Computed values

r2SCAN+D3(BJ) predicts that Ti2SeS5 (space group Pm) has a mixing enthalpy with respect to P21/m TiS3 and P21/m TiSe3 of 3.684 meV per atom.
DFT (LDA) gives ordered TiSe2.5S0.5 (space group Pm, monoclinic) (remark: doubtful: it includes the strain energy of another functional's geometry) a mixing enthalpy with respect to P21/m TiS3 and P21/m TiSe3 of 5.402 meV per atom.